Al16Ni3Zr4 (P4/mmm) was studied in DFT (r2SCAN), where its shear modulus equals 62.5 GPa, its elastic modulus (E) equals 159 GPa, its Poisson ratio equals 0.27, its density equals 4.34 g/cm³, its inverse volume compressibility equals 118 GPa and its AU equals 0.23.
Tl3LiSb2Se6 (C2/m) was studied in r2SCAN+rVV10, where its formation energy per atom equals -0.47 eV/atom.